Computed values

Task: estimate the r²SCAN result for 4H-SiC with an a-La0.9Tm0.1O1.5 overlayer (remark: a learned potential made the glass).
Answer: insulator density 6.161 g/cm³ and insulator's optical permittivity 4.082

Task: estimate the r²SCAN result for GaN with an a-Zr0.6Si0.4O2 overlayer (remark: a learned potential made the glass).
Answer: insulator density 3.829 g/cm³ and insulator's optical permittivity 3.316

Q: What does r²SCAN give for 1L MoSe2 with an a-Mg0.6La0.4O1.2 overlayer (remark: a learned potential made the glass; this method failed its lab check)?
A: The insulator density is 4.620 g/cm³ and the insulator's optical permittivity is 3.540.

Q: What does r²SCAN give for 4H-SiC with an a-BO0.6N0.6 overlayer (remark: a learned potential made the glass)?
A: The insulator density is 1.727 g/cm³ and the insulator's optical permittivity is 2.635.

Task: estimate the r²SCAN result for 3C-SiC with an a-Al0.5Ti0.5O1.5N0.17 overlayer (remark: a learned potential made the glass; this method failed its lab check).
Answer: insulator density 3.185 g/cm³ and insulator's optical permittivity 3.924

Q: What does r²SCAN give for amorphous SiO2 on monolayer MoSe2 (remark: a learned potential made the glass; this method failed its lab check)?
A: The insulator density is 2.308 g/cm³ and the insulator's optical permittivity is 2.179.

Q: What does r²SCAN give for Si with an a-Si0.9Be0.1O1.9 overlayer (remark: a learned potential made the glass; this method failed its lab check)?
A: The insulator density is 2.239 g/cm³ and the insulator's optical permittivity is 2.160.

Q: What does r²SCAN give for InGaAs2 with an a-Ga2Zr2O7 overlayer (remark: a learned potential made the glass; this method failed its lab check)?
A: The insulator density is 4.960 g/cm³ and the insulator's optical permittivity is 3.834.

Task: estimate the r²SCAN result for amorphous Hf0.6La0.4O1.8 on 4H-SiC (remark: a learned potential made the glass).
Answer: insulator density 7.774 g/cm³ and insulator's optical permittivity 4.109

Q: What does r²SCAN give for amorphous Zr0.9P0.1O2.05 on 4H-SiC (remark: a learned potential made the glass)?
A: The insulator density is 4.773 g/cm³ and the insulator's optical permittivity is 4.103.

Task: estimate the r²SCAN result for amorphous La1O1.29N0.14 on monolayer MoS2 (remark: a learned potential made the glass; this method failed its lab check).
Answer: insulator density 6.147 g/cm³ and insulator's optical permittivity 4.568

Q: What does r²SCAN give for GaN with an a-Zr0.9Ba0.1O1.38N0.35 overlayer (remark: a learned potential made the glass)?
A: The insulator density is 5.201 g/cm³ and the insulator's optical permittivity is 4.758.

Q: What does r²SCAN give for GaN with an a-B2Sr2O5 overlayer (remark: a learned potential made the glass)?
A: The insulator density is 3.361 g/cm³ and the insulator's optical permittivity is 2.553.

Task: estimate the r²SCAN result for amorphous Ta0.7Hf0.3O2.35 on GaN (remark: a learned potential made the glass).
Answer: insulator density 7.261 g/cm³ and insulator's optical permittivity 3.925

Task: estimate the r²SCAN result for Si with an a-Hf0.9B0.1O1.42N0.35 overlayer (remark: a learned potential made the glass; this method failed its lab check).
Answer: insulator density 8.770 g/cm³ and insulator's optical permittivity 4.537

Q: What does r²SCAN give for Ge with an a-Si0.8Ga0.2O1.9 overlayer (remark: a learned potential made the glass; this method failed its lab check)?
A: The insulator density is 2.540 g/cm³ and the insulator's optical permittivity is 2.227.

Task: estimate the r²SCAN result for 1L MoTe2 with an a-La0.5Si0.5O1.5N0.17 overlayer (remark: a learned potential made the glass; this method failed its lab check).
Answer: insulator density 4.542 g/cm³ and insulator's optical permittivity 3.341

Q: What does r²SCAN give for amorphous Mg0.8B0.2O1.1 on GaN (remark: a learned potential made the glass)?
A: The insulator density is 2.734 g/cm³ and the insulator's optical permittivity is 2.689.

Task: estimate the r²SCAN result for GaN with an a-Al0.6Ge0.4O1.7 overlayer (remark: a learned potential made the glass).
Answer: insulator density 3.265 g/cm³ and insulator's optical permittivity 2.612

Task: estimate the r²SCAN result for SiGe with an a-La0.9Ti0.1O1.55 overlayer (remark: a learned potential made the glass; this method failed its lab check).
Answer: insulator density 6.003 g/cm³ and insulator's optical permittivity 4.311

Task: estimate the r²SCAN result for amorphous Ga0.9Si0.1O1.55 on SiGe (remark: a learned potential made the glass; this method failed its lab check).
Answer: insulator density 4.501 g/cm³ and insulator's optical permittivity 3.117

Task: estimate the r²SCAN result for GaN with an a-HfSnO4 overlayer (remark: a learned potential made the glass).
Answer: insulator density 7.549 g/cm³ and insulator's optical permittivity 4.040

Task: estimate the r²SCAN result for amorphous Y0.9Ba0.1O0.88N0.38 on 4H-SiC (remark: a learned potential made the glass).
Answer: insulator density 4.927 g/cm³ and insulator's optical permittivity 4.610

Q: What does r²SCAN give for Ge with an a-Y0.9Al0.1O1.5 overlayer (remark: a learned potential made the glass; this method failed its lab check)?
A: The insulator density is 4.790 g/cm³ and the insulator's optical permittivity is 3.676.

Task: estimate the r²SCAN result for GaN with an a-Hf0.7Ga0.3O1.13N0.48 overlayer (remark: a learned potential made the glass).
Answer: insulator density 8.235 g/cm³ and insulator's optical permittivity 4.578

Task: estimate the r²SCAN result for amorphous B0.7Al0.3O1.5 on monolayer WS2 (remark: a learned potential made the glass; this method failed its lab check).
Answer: insulator density 1.957 g/cm³ and insulator's optical permittivity 2.138

Task: estimate the r²SCAN result for amorphous Hf0.6La0.4O1.8 on monolayer MoTe2 (remark: a learned potential made the glass; this method failed its lab check).
Answer: insulator density 7.774 g/cm³ and insulator's optical permittivity 4.109

Q: What does r²SCAN give for amorphous Ta0.8Sc0.2O1.67N0.42 on Si (remark: a learned potential made the glass; this method failed its lab check)?
A: The insulator density is 7.063 g/cm³ and the insulator's optical permittivity is 4.801.

Q: What does r²SCAN give for Si with an a-La0.6Ga0.4O1.5 overlayer (remark: a learned potential made the glass; this method failed its lab check)?
A: The insulator density is 5.566 g/cm³ and the insulator's optical permittivity is 3.756.

Task: estimate the r²SCAN result for 4H-SiC with an a-Y0.8Ta0.2O1.03N0.44 overlayer (remark: a learned potential made the glass).
Answer: insulator density 5.762 g/cm³ and insulator's optical permittivity 4.536

Task: estimate the r²SCAN result for 1L MoS2 with an a-P0.8La0.2O2.3 overlayer (remark: a learned potential made the glass; this method failed its lab check).
Answer: insulator density 2.716 g/cm³ and insulator's optical permittivity 2.275

Q: What does r²SCAN give for 4H-SiC with an a-Zn0.9Al0.1O1.05 overlayer (remark: a learned potential made the glass)?
A: The insulator density is 5.150 g/cm³ and the insulator's optical permittivity is 3.885.